DFT results

Crystal & Case & Method & Remark & Result \\
\hline
single F-for-O substitution in an amorphous InGaZnO$_4$ model obtained by cooling at 270 K ps⁻¹ & +1 charge state, F as fluoride coordinated to one Ga (1.92 Å) and two Zn (2.16, 2.17 Å) & r2SCAN & a learned potential made the glass & harmonic frequency of the defect's highest localized mode with the host clamped 421 cm^-1; QTAIM charge of that F atom -0.80 e \\
F-for-O substitution in amorphous In-Ga oxide with 1 In to every 1 Ga & +1 charge state, F as fluoride coordinated to one Ga (1.85 Å) and two In (2.21, 2.38 Å) & r2SCAN & a learned potential made the glass & harmonic frequency of the defect's highest localized mode with the host clamped 526 cm^-1; QTAIM charge of that F atom -0.79 e \\
interstitial fluorine in amorphous gallium zinc oxide (Ga:Zn = 2:1) & charge state -1, fluoride ion, F–Ga bond lengths 1.98 and 2.04 Å & r2SCAN & a learned potential made the glass & harmonic frequency of the defect's highest localized mode with the host clamped 418 cm^-1; QTAIM charge of that F atom -0.81 e \\
O-site N dopant in amorphous InGaZnO (In/Ga/Zn = 10/1/1) & charge -1, as a nitride ion, with N bonded to In at 2.11 Å, In at 2.11 Å, In at 2.14 Å, In at 2.14 Å & r2SCAN & a learned potential made the glass & harmonic frequency of the defect's highest localized mode with the host clamped 628 cm^-1; QTAIM charge of that N atom -1.54 e \\